## a-InGaZnO (In:Ga:Zn = 2:1:1), O atom (of those within 4 Å) whose 1s level changes most at an O vacancy (charge 0)
HSE06 on r²SCAN geometries results
remark: such values missed their lab check; a learned potential made the glass; some sites may ionize in a larger cell; some sites include a lasting rearrangement of the glass
mean abs(C_Q) of ¹⁷O over 27 sites: 3.47 MHz
minimum magnitude of the ¹⁷O quadrupolar coupling constant C_Q over 27 sites: 1.81 MHz
largest absolute ¹⁷O quadrupole coupling constant C_Q among 27 sites: 6.22 MHz
standard deviation (1σ) of the magnitude of the ¹⁷O quadrupolar coupling constant C_Q over 27 sites: 1.32 MHz
absolute value of C_Q(¹⁷O), averaged over the 4 sites with 2 In + 1 Ga coordination: 4.16 MHz
size of the quadrupole coupling C_Q of ¹⁷O (mean over the 5 sites where it's bonded to 2 In, 1 Ga and 1 Zn): 2.95 MHz

## non-crystalline In-Zn oxide of metal composition In:Zn = 1:1, O atom (of those within 4 Å) whose 1s level changes most at an O vacancy (charge +2)
DFT (r2SCAN) results
remark: such values missed their lab check; a learned potential made the glass; some sites aren't minima in HSE06; some sites include a lasting rearrangement of the glass
mean abs(C_Q) of ¹⁷O over 16 sites: 2.98 MHz
minimum magnitude of the ¹⁷O quadrupolar coupling constant C_Q over 16 sites: 1.44 MHz
largest absolute ¹⁷O quadrupole coupling constant C_Q among 16 sites: 6.47 MHz
standard deviation (1σ) of the magnitude of the ¹⁷O quadrupolar coupling constant C_Q over 16 sites: 1.30 MHz
absolute value of C_Q(¹⁷O), averaged over the 6 sites with 2 In + 2 Zn coordination: 2.59 MHz
absolute value of C_Q(¹⁷O), averaged over the 4 sites with 3 In + 1 Zn coordination: 2.13 MHz

## amorphous InGaZnO4, O atom (of those within 4 Å) whose 1s level changes most at an O vacancy holding one H (charge -1; with two electrons trapped on metals)
LAK on r²SCAN geometries results
remark: such values missed their lab check; a learned potential made the glass; some sites may ionize in a larger cell; some sites aren't minima in HSE06; some sites include a lasting rearrangement of the glass; most sites are probably less stable than at charge +1
absolute value of C_Q(¹⁷O), averaged over the 8 sites with 2 In + 1 Ga coordination: 4.07 MHz
size of the quadrupole coupling C_Q of ¹⁷O (mean over the 5 sites where it's bonded to 2 In, 1 Ga and 1 Zn): 2.74 MHz
size of the quadrupole coupling C_Q of ¹⁷O (mean over the 3 sites where it's bonded to 1 In, 1 Ga and 1 Zn): 4.36 MHz
absolute value of C_Q(¹⁷O), averaged over the 5 sites with 1 In + 3 Zn coordination: 2.89 MHz

## amorphous In-Ga-Zn oxide (In:Ga:Zn = 3:2:1), O atom (of those within 4 Å) whose 1s level changes most at an O vacancy (charge 0)
LAK on r²SCAN geometries results
remark: such values missed their lab check; a learned potential made the glass; some sites may ionize in a larger cell; some sites aren't minima in HSE06
mean abs(C_Q) of ¹⁷O over 8 sites: 3.85 MHz
minimum magnitude of the ¹⁷O quadrupolar coupling constant C_Q over 8 sites: 2.16 MHz
largest absolute ¹⁷O quadrupole coupling constant C_Q among 8 sites: 5.45 MHz
standard deviation (1σ) of the magnitude of the ¹⁷O quadrupolar coupling constant C_Q over 8 sites: 1.43 MHz

## a-InGaZnO (In:Ga:Zn = 10:1:1), O atom (of those within 4 Å) whose 1s level changes most at interstitial H (charge -1)
HSE06 on r²SCAN geometries results
remark: such values missed their lab check; a learned potential made the glass; some sites include a lasting rearrangement of the glass; most sites probably have a lower form
size of the quadrupole coupling C_Q of ¹⁷O (mean over the 3 sites where it's bonded to 4 In): 1.91 MHz

## amorphous In-Ga-Zn oxide (In:Ga:Zn = 1:1:2), O atom (of those within 4 Å) whose 1s level changes most at an O vacancy holding one H (charge -1; with two electrons trapped on metals)
HSE06 on r²SCAN geometries results
remark: such values missed their lab check; a learned potential made the glass; most sites may ionize in a larger cell; most sites include a lasting rearrangement of the glass; most sites are probably less stable than at charge +1
mean abs(C_Q) of ¹⁷O over 13 sites: 3.80 MHz
minimum magnitude of the ¹⁷O quadrupolar coupling constant C_Q over 13 sites: 2.06 MHz
largest absolute ¹⁷O quadrupole coupling constant C_Q among 13 sites: 5.60 MHz
standard deviation (1σ) of the magnitude of the ¹⁷O quadrupolar coupling constant C_Q over 13 sites: 1.20 MHz

## a-InGaZnO (In:Ga:Zn = 5:1:6), hydroxyl's O at interstitial H (charge +1)
DFT (r2SCAN) results
remark: such values missed their lab check; a learned potential made the glass; some sites include a lasting rearrangement of the glass
mean abs(C_Q) of ¹⁷O over 16 sites: 5.52 MHz
minimum magnitude of the ¹⁷O quadrupolar coupling constant C_Q over 16 sites: 3.31 MHz
largest absolute ¹⁷O quadrupole coupling constant C_Q among 16 sites: 7.04 MHz
standard deviation (1σ) of the magnitude of the ¹⁷O quadrupolar coupling constant C_Q over 16 sites: 1.21 MHz
absolute value of C_Q(¹⁷O), averaged over the 8 sites with 2 In + 1 Zn coordination: 5.38 MHz
absolute value of C_Q(¹⁷O), averaged over the 5 sites with 1 In + 2 Zn coordination: 5.22 MHz

## non-crystalline In-Ga oxide of metal composition In:Ga = 3:1, O atom (of those within 4 Å) whose 1s level changes most at an O vacancy holding one H (charge -1; with two electrons trapped on metals)
DFT (r2SCAN) results
remark: such values missed their lab check; a learned potential made the glass; most sites may ionize in a larger cell; some sites include a lasting rearrangement of the glass; most sites are probably less stable than at charge +1
mean abs(C_Q) of ¹⁷O over 9 sites: 4.09 MHz
minimum magnitude of the ¹⁷O quadrupolar coupling constant C_Q over 9 sites: 2.27 MHz
largest absolute ¹⁷O quadrupole coupling constant C_Q among 9 sites: 5.67 MHz
standard deviation (1σ) of the magnitude of the ¹⁷O quadrupolar coupling constant C_Q over 9 sites: 1.21 MHz
absolute value of C_Q(¹⁷O), averaged over the 4 sites with 2 In + 1 Ga coordination: 4.44 MHz
size of the quadrupole coupling C_Q of ¹⁷O (mean over the 4 sites where it's bonded to 3 In): 4.18 MHz